Computed values

compound, space group, system, method, remark, result
Sn2TaS4Se2, P-3m1, "Pb substituting for Sn, 1 in 8", MS-B86bl, -, N(E) within ~0.4 eV of E_F 0.273 states/eV per atom
FeSO4F, C2/c, "Cd substituting for Fe, 1 in 4", DD-RSH-CAM, not the ground state, calculated maximum bandgap in the neighbourhood of the Fermi energy 5.365 eV; calculated energy separation between the highest filled and lowest empty states 0.652 eV; total magnetic moment per cell 16 Bohr magnetons; maximum spin magnetic moment on a single atom 4.450 Bohr magnetons